First-principles data

When an adsorbed Si atom on Ru/Si-terminated RuSi(110) (CsCl type) (ideal, unreconstructed surface) is calculated with r2SCAN + transition-state theory with r2SCAN vibrations (remark: this method missed its lab check on pure metals' adatoms), the log10 D_defect (cm²/s) at 300 °C, ⊥ [001] is -5.4, the log10 of the surface diffusion coefficient for mass transport times layer thickness, δD_s in cm³/s, at 100 °C across [001] for the stoichiometric crystal is -16.9, the log10 of the surface diffusion coefficient for mass transport times layer thickness, δD_s in cm³/s, at 300 °C across [001] for the stoichiometric crystal is -14.6 and the log10 of the surface diffusion coefficient for mass transport times layer thickness, δD_s in cm³/s, at 400 °C across [001] for the stoichiometric crystal is -13.9.
When the Al vacancy on the Al-terminated (101) surface of D0_22 Al3Hf (ideal surface with the energetically preferred termination) is calculated with PBEsol + transition-state theory with r2SCAN vibrations (remark: the same calculation in r2SCAN missed its lab check on pure metals' adatoms), the log10 D_defect (cm²/s) at 300 °C, ⊥ [010] is -8.0, the log10 of the surface diffusion coefficient for mass transport times layer thickness, δD_s in cm³/s, at 100 °C across [010] for the stoichiometric crystal is -22.6, the log10 of the surface diffusion coefficient for mass transport times layer thickness, δD_s in cm³/s, at 300 °C across [010] for the stoichiometric crystal is -18.0 and the log10 of the surface diffusion coefficient for mass transport times layer thickness, δD_s in cm³/s, at 400 °C across [010] for the stoichiometric crystal is -16.7.
When the Si vacancy on Pd-terminated Fe2P-type Pd2Si(10-11) (ideal cut, lowest-energy termination) is calculated with r2SCAN + transition-state theory with r2SCAN vibrations (remark: this method missed its lab check on pure metals' adatoms; the vibrations may not be converged with the k-points; a lower path may exist; a lower form of the defect may exist; the crystal distorts easily, so it may depend on the cell; may be far off, as the crystal is nearly unstable), the log10 D_defect (cm²/s) at 300 °C, ⊥ [010] is -15.4, the log10 of the surface diffusion coefficient for mass transport times layer thickness, δD_s in cm³/s, at 100 °C across [010] for the stoichiometric crystal is -36.1, the log10 of the surface diffusion coefficient for mass transport times layer thickness, δD_s in cm³/s, at 300 °C across [010] for the stoichiometric crystal is -26.5 and the log10 of the surface diffusion coefficient for mass transport times layer thickness, δD_s in cm³/s, at 400 °C across [010] for the stoichiometric crystal is -23.7.
When Pt_i in PtAl2 (Fm-3m, No. 225) is calculated with RPBE + transition-state theory with r2SCAN vibrations (remark: the same calculation in r2SCAN missed its lab check on diffusion in compounds), the base-10 logarithm of the defect diffusivity in cm²/s at 300 °C is -21.9.